Relaxed structures from a DFT study of N on O's site next to a vacancy of O in ZnO (P63mc)

They can include metastable forms, forms that only their symmetry keeps from distorting, and reference structures, such as a clean host or a free molecule. Many lattices were held, and may come from another functional. Learned potentials proposed many of the starting structures, and made any amorphous part.

A supercell with the defect (1 N, 34 O and 36 Zn atoms, charge +1), relaxed in r2SCAN:
71
Lattice="1.6177 -8.4059 -5.2115 -1.6177 8.4059 -5.2115 9.7063 0 -5.2115" pbc="T T T"
O 8.109 -0.935 -13.654
Zn 9.739 -1.847 -12.992
Zn 7.758 0.739 -12.849
O 6.491 -1.853 -11.063
O 4.868 0.919 -11.076
O 8.074 6.534 -11.06
O 8.097 -4.671 -11.03
O 9.703 -1.898 -11.032
O 8.045 0.952 -10.989
O 6.452 3.748 -11.041
Zn 1.634 -0.975 -10.477
Zn 3.245 1.854 -10.475
Zn 6.486 -3.718 -10.418
Zn 9.708 -3.747 -10.419
Zn 8.11 -0.952 -10.401
Zn 4.862 -0.941 -10.427
Zn 6.417 1.904 -10.384
Zn 4.827 4.679 -10.426
Zn 8.03 4.692 -10.371
O 1.629 -0.956 -8.511
O 4.843 -0.929 -8.451
O 3.239 1.851 -8.512
O 4.846 4.651 -8.453
O 8.106 -6.519 -8.444
O 9.704 -3.754 -8.435
O 3.245 -3.742 -8.442
O 6.476 -3.727 -8.444
O 8.065 -0.942 -8.436
O 6.449 1.892 -8.426
O 1.64 4.641 -8.448
O 8.068 4.694 -8.412
Zn 1.611 -4.621 -7.856
Zn 8.03 0.917 -7.854
Zn 6.444 -7.468 -7.836
Zn 4.866 -4.67 -7.82
Zn 8.069 -4.655 -7.793
Zn 3.247 -1.89 -7.811
Zn 6.443 -1.872 -7.804
Zn 9.677 -1.842 -7.82
Zn 4.859 0.933 -7.809
Zn 3.254 3.687 -7.804
Zn 6.46 3.752 -7.786
Zn 4.847 6.488 -7.819
Zn 1.679 6.556 -7.836
Zn 1.902 0.753 -7.649
Zn 0.015 4.13 -7.635
O 3.267 -7.513 -5.897
O 1.644 6.51 -5.864
O 1.625 -4.672 -5.829
O 4.851 -4.681 -5.848
O 3.233 -1.893 -5.84
O 6.462 -1.863 -5.832
N 1.585 0.948 -5.82
O 4.865 0.947 -5.842
O 8.072 0.921 -5.829
O -0.034 3.775 -5.773
O 3.272 3.758 -5.845
Zn 1.64 -6.566 -5.725
Zn 3.252 -3.741 -5.221
Zn 1.611 -0.889 -5.22
Zn 4.831 -0.918 -5.237
Zn 8.079 -0.949 -5.215
Zn 0.031 1.855 -5.2
Zn 3.184 1.863 -5.237
Zn 6.456 1.876 -5.216
Zn 1.665 4.656 -5.193
O 4.893 -0.925 -3.254
O 1.631 -1.001 -3.218
O 3.254 1.884 -3.237
O -0.025 1.873 -3.146
Zn 1.654 0.894 -2.724

A supercell with the defect (1 N, 34 O and 36 Zn atoms, charge +1), relaxed in HSE06:
71
Lattice="1.6177 -8.4059 -5.2115 -1.6177 8.4059 -5.2115 9.7063 0 -5.2115" pbc="T T T"
O 8.105 -0.936 -13.653
Zn 9.737 -1.847 -12.993
Zn 7.751 0.733 -12.847
O 6.488 -1.855 -11.063
O 4.867 0.92 -11.074
O 8.074 6.536 -11.058
O 8.097 -4.671 -11.03
O 9.701 -1.898 -11.032
O 8.045 0.95 -10.991
O 6.453 3.747 -11.043
Zn 1.633 -0.967 -10.473
Zn 3.243 1.854 -10.473
Zn 6.484 -3.722 -10.418
Zn 9.708 -3.747 -10.421
Zn 8.108 -0.956 -10.402
Zn 4.863 -0.94 -10.427
Zn 6.419 1.904 -10.387
Zn 4.828 4.677 -10.427
Zn 8.031 4.694 -10.375
O 1.629 -0.955 -8.505
O 3.239 1.851 -8.508
O 4.845 4.648 -8.452
O 8.108 -6.523 -8.444
O 9.705 -3.753 -8.435
O 3.247 -3.741 -8.442
O 6.477 -3.729 -8.442
O 4.844 -0.929 -8.449
O 8.064 -0.944 -8.437
O 6.45 1.892 -8.428
O 1.637 4.643 -8.445
O 8.068 4.696 -8.416
Zn 1.611 -4.616 -7.862
Zn 8.027 0.914 -7.86
Zn 6.443 -7.468 -7.834
Zn 4.866 -4.67 -7.818
Zn 8.071 -4.658 -7.796
Zn 3.249 -1.891 -7.811
Zn 6.444 -1.875 -7.804
Zn 9.676 -1.84 -7.819
Zn 4.862 0.933 -7.81
Zn 3.252 3.689 -7.804
Zn 6.462 3.751 -7.788
Zn 4.844 6.484 -7.821
Zn 1.678 6.559 -7.833
Zn 1.911 0.75 -7.643
Zn 0.012 4.136 -7.634
O 3.265 -7.509 -5.897
O 1.64 6.513 -5.861
Zn 1.639 -6.561 -5.757
O 1.624 -4.669 -5.833
O 4.85 -4.681 -5.845
O 3.235 -1.893 -5.839
O 6.463 -1.864 -5.83
N 1.585 0.947 -5.817
O 4.867 0.946 -5.842
O 8.075 0.922 -5.833
O -0.033 3.773 -5.776
O 3.268 3.758 -5.844
Zn 3.251 -3.74 -5.221
Zn 1.611 -0.892 -5.219
Zn 4.833 -0.919 -5.236
Zn 8.079 -0.946 -5.217
Zn 0.031 1.853 -5.2
Zn 3.185 1.862 -5.235
Zn 6.459 1.876 -5.218
Zn 1.664 4.659 -5.193
O 4.892 -0.924 -3.251
O 1.629 -1.002 -3.214
O 3.256 1.885 -3.232
O -0.025 1.873 -3.133
Zn 1.658 0.893 -2.73

A supercell with the defect (1 N, 34 O and 36 Zn atoms, charge +1), relaxed in PBEsol:
71
Lattice="1.6177 -8.4059 -5.2115 -1.6177 8.4059 -5.2115 9.7063 0 -5.2115" pbc="T T T"
O 8.106 -0.942 -13.657
Zn 9.739 -1.848 -12.992
Zn 7.735 0.724 -12.846
O 6.49 -1.854 -11.062
O 4.867 0.919 -11.074
O 8.075 6.536 -11.058
O 8.096 -4.67 -11.032
O 9.705 -1.896 -11.032
O 8.044 0.95 -10.991
O 6.453 3.747 -11.042
Zn 1.634 -0.97 -10.474
Zn 3.246 1.856 -10.473
Zn 6.485 -3.719 -10.416
Zn 9.707 -3.745 -10.422
Zn 8.111 -0.954 -10.401
Zn 4.864 -0.941 -10.424
Zn 6.418 1.904 -10.384
Zn 4.828 4.678 -10.425
Zn 8.032 4.693 -10.373
O 1.629 -0.959 -8.51
O 4.844 -0.93 -8.45
O 3.241 1.853 -8.511
O 1.643 4.646 -8.45
O 4.844 4.649 -8.453
O 8.1 -6.52 -8.448
O 3.246 -3.742 -8.441
O 6.475 -3.729 -8.444
O 9.698 -3.75 -8.439
O 8.065 -0.943 -8.437
O 6.45 1.891 -8.427
O 8.068 4.694 -8.415
Zn 1.611 -4.625 -7.862
Zn 8.034 0.918 -7.859
Zn 6.441 -7.471 -7.833
Zn 4.865 -4.67 -7.818
Zn 8.069 -4.657 -7.792
Zn 3.249 -1.891 -7.807
Zn 6.444 -1.874 -7.803
Zn 9.677 -1.839 -7.817
Zn 4.861 0.931 -7.806
Zn 3.252 3.688 -7.801
Zn 6.461 3.751 -7.787
Zn 4.844 6.484 -7.817
Zn 1.677 6.559 -7.831
Zn 1.921 0.741 -7.64
Zn 0.012 4.154 -7.633
O 3.266 -7.51 -5.895
O 1.643 6.514 -5.861
O 1.624 -4.667 -5.834
O 4.852 -4.681 -5.847
O 3.233 -1.892 -5.837
O 6.462 -1.864 -5.832
N 1.593 0.944 -5.817
O 4.865 0.947 -5.84
O 8.072 0.921 -5.834
O -0.032 3.775 -5.776
O 3.27 3.757 -5.842
Zn 1.638 -6.561 -5.735
Zn 3.253 -3.741 -5.221
Zn 1.612 -0.886 -5.217
Zn 4.832 -0.919 -5.236
Zn 8.078 -0.948 -5.217
Zn 0.037 1.851 -5.219
Zn 3.183 1.862 -5.234
Zn 6.457 1.877 -5.218
Zn 1.664 4.659 -5.192
O 4.892 -0.926 -3.254
O 1.629 -0.998 -3.218
O -0.024 1.873 -3.165
O 3.253 1.884 -3.235
Zn 1.652 0.897 -2.72

A supercell with the defect (1 N, 34 O and 36 Zn atoms, charge +1), relaxed in RPBE:
71
Lattice="1.6177 -8.4059 -5.2115 -1.6177 8.4059 -5.2115 9.7063 0 -5.2115" pbc="T T T"
O 8.138 -0.92 -13.659
Zn 9.75 -1.852 -12.982
Zn 7.853 0.789 -12.881
O 6.499 -1.842 -11.065
O 4.871 0.919 -11.087
O 8.075 6.522 -11.074
O 8.094 -4.668 -11.038
O 9.707 -1.897 -11.02
O 8.055 0.966 -10.997
O 6.451 3.745 -11.029
Zn 1.636 -0.992 -10.49
Zn 3.257 1.865 -10.491
Zn 6.488 -3.707 -10.423
Zn 9.701 -3.748 -10.415
Zn 4.861 -0.942 -10.437
Zn 8.115 -0.934 -10.4
Zn 6.421 1.894 -10.38
Zn 4.825 4.685 -10.429
Zn 8.04 4.685 -10.369
O 1.612 -0.936 -8.526
O 4.835 -0.925 -8.46
O 3.219 1.867 -8.527
O 1.64 4.614 -8.455
O 4.852 4.665 -8.454
O 8.13 -6.515 -8.448
O 9.713 -3.793 -8.434
O 3.229 -3.735 -8.437
O 6.477 -3.724 -8.447
O 8.075 -0.944 -8.429
O 6.45 1.877 -8.415
O 8.08 4.689 -8.406
Zn 6.464 -7.469 -7.851
Zn 1.676 6.534 -7.85
Zn 4.859 -4.668 -7.84
Zn 8.062 -4.657 -7.781
Zn 1.613 -4.639 -7.817
Zn 3.229 -1.87 -7.817
Zn 6.439 -1.864 -7.811
Zn 9.692 -1.873 -7.837
Zn 4.831 0.937 -7.813
Zn 8.038 0.912 -7.814
Zn 3.268 3.695 -7.796
Zn 6.463 3.747 -7.796
Zn 4.868 6.512 -7.824
Zn 1.817 0.808 -7.702
Zn 0.023 4.013 -7.664
O 3.263 -7.513 -5.865
O 4.853 -4.673 -5.865
N 1.559 0.964 -5.859
O 1.647 6.501 -5.875
O 1.627 -4.683 -5.788
O 3.22 -1.884 -5.843
O 6.458 -1.855 -5.836
O 8.076 0.924 -5.787
O 4.849 0.955 -5.842
O -0.036 3.756 -5.78
O 3.272 3.759 -5.835
Zn 1.644 -6.571 -5.592
Zn 3.26 -3.731 -5.225
Zn 8.086 -0.963 -5.219
Zn 1.608 -0.86 -5.232
Zn 4.824 -0.914 -5.243
Zn 0.029 1.853 -5.166
Zn 3.158 1.857 -5.247
Zn 6.442 1.882 -5.218
Zn 1.65 4.649 -5.194
O 4.894 -0.932 -3.26
O 1.635 -0.997 -3.229
O 3.25 1.875 -3.242
O -0.026 1.867 -3.138
Zn 1.648 0.892 -2.69
